{"formula": "Rh-doped Σ19 (116)[1-10] symmetric tilt grain boundary in bcc Mo", "case": "solute swapped for a Mo atom 0.9 Å from the plane of the boundary, one per 0.61 nm² of boundary area", "xc": "DFT-r2SCAN", "remark": "this method missed its lab check", "segregation energy ΔE_seg from a bulk Mo substitutional site (negative if bound) [eV]": -1.23}